DFT results

formula, system, method, remark, mean initial-state O 1s binding-energy shift (relative to the same atoms without the defect) [eV]
amorphous indium gallium zinc oxide with an atomic ratio of In:Ga:Zn = 1:2:1, "13 O atoms (those within 4 Å of the defect) at an O vacancy (charge +2; the missing O was bonded to 2 Ga and 2 Zn; nearest metals Ga at 2.1 Å, Zn at 2.2 Å, Zn at 2.5 Å, Ga at 2.6 Å and Ga at 3.4 Å)", DFT-r2SCAN, "not checked against measurements; a learned potential made the glass; without the cell's charged background, about 0.2 eV higher per unit of positive charge", 0.36